| Compound | Symmetry | Method | Bulk modulus [GPa] |
|---|---|---|---|
| Ba2Ga7Si | P-4m2 | r2SCAN | 56 |
| Hf3TiIn2C2 | P3m1 | r2SCAN | 137 |